Simulation summary

With r²SCAN on HSE06 geometries, we obtain for the Cu-Ca pair (Cu(i)–Ca(Al)) in alpha-Al2O3 (#167) (charge +1, spin 1/2, about C1 symmetry, nucleus: Cu with 6 O at 1.86 to 2.03 Å and 2 Al at 2.23 to 2.27 Å, part of the defect and with the most spin) (remark: not checked against measurements) a nuclear quadrupole coupling constant e²qQ/h of ⁶³Cu of -104 MHz.